DFT results

rhombohedral SrTiF6 in R-3; r²SCAN; mean atomic volume: 19.0 A^3/atom
monoclinic AlBSe3 in Cc; r²SCAN+rVV10; mean atomic volume: 20.1 A^3/atom
rhombohedral CaLa2P2Cl2 in R-3m; GGA-PBE; mean atomic volume: 30.9 A^3/atom
Y2Fe3Co in R-3m; r²SCAN; mean atomic volume: 16.4 A^3/atom
monoclinic Cs3NiS3 in C2/m; r²SCAN; mean atomic volume: 34.3 A^3/atom
rhombohedral Ba3Si8 in R32; r²SCAN; mean atomic volume: 26.6 A^3/atom
tetragonal TaVRu2 in P4/mmm; GGA-PBE; mean atomic volume: 14.8 A^3/atom
monoclinic Be2H(NH2)Br2 in C2; r²SCAN+rVV10; mean atomic volume: 14.2 A^3/atom
cubic HfNbTc2 in Fm-3m; r²SCAN; mean atomic volume: 16.5 A^3/atom
rhombohedral Na3Mn2Sb3O12 in R3; r²SCAN+U; mean atomic volume: 12.3 A^3/atom
tetragonal U2BiH2 in I4/mmm; GGA-PBE; mean atomic volume: 17.3 A^3/atom
Bi2CoIrSe2 in P21; r²SCAN+rVV10; mean atomic volume: 20.0 A^3/atom